First-principles data

At the r2SCAN+rVV10 level, TiNb2Mo (Immm, No. 71) shows a density of states within about 0.2 eV of the Fermi energy of 1.129 states/eV per atom and an average Fermi velocity of 3.944 10⁵ m/s. According to HISS, MnRu2Co3 (C2/m, No. 12) (on the lattice of MnFe2Co3) has a density of states within about 0.2 eV of the Fermi energy of 0.275 states/eV per atom, a spin polarization ratio near the Fermi energy of -9.45 % and a highest spin moment of any atom of 3.535 μ_B.